At the r²SCAN level, an O atom (bonded to 2 Ga and 2 Zn; 3.43 Å from the defect) at an O vacancy (charge 0; the missing O was bonded to 2 In and 1 Ga; nearest metals Ga at 1.5 Å, In at 1.8 Å, In at 2.4 Å, Zn at 3.2 Å and Zn at 3.2 Å) in amorphous InGaZnO$_{4}$ cooled from the melt at 3 K/ps (remark: not checked against measurements; a learned potential made the glass; with the core hole its sign may differ) shows an O 1s XPS binding energy shift (initial-state approximation) referenced to the mean of all O sites in the defect-free film of 0.62 eV and an O 1s binding energy shift in the initial-state approximation, relative to the same atom without the defect of 0.03 eV.